MgMn3Br8 (R-3m); r²SCAN+U+rVV10; hole mass (in the ab plane) 2.0 m_e
Cs2CaCl3F (Immm); r²SCAN+rVV10; nearest neighbours (Ca–F) 2.22 Å; nearest neighbours (Ca–Cl) 2.73 Å; nearest neighbours (Cs–Cl) 3.44 Å